First-principles data

Electron transport in Cs$_2$ZrSe$_3$ (Cmcm) was studied in HSE06 with spin–orbit coupling, where its thermoelectric power (TEP) at 300 K with doping of 1e+18 per cubic centimetre equals -558 uV/K, its thermoelectric power (TEP) at 300 K with doping of 1e+19 per cubic centimetre equals -362 uV/K, its thermoelectric power (TEP) at 300 K with doping of 1e+20 per cubic centimetre equals -186 uV/K and its thermoelectric power (TEP) at 300 K with doping of 1e+21 per cubic centimetre equals -23 uV/K.
Within DFT-r2SCAN, BaB$_2$S$_6$ (Cmce) is found to have a F$_{vib}$ including zero-point energy at 50 K of 59 meV atom⁻¹, a F$_{vib}$ including zero-point energy at 100 K of 56 meV atom⁻¹, a F$_{vib}$ including zero-point energy at 200 K of 43 meV atom⁻¹, a F$_{vib}$ including zero-point energy at 298 K of 21 meV atom⁻¹, a F$_{vib}$ including zero-point energy at 600 K of -82 meV atom⁻¹ and a F$_{vib}$ including zero-point energy at 1000 K of -275 meV atom⁻¹.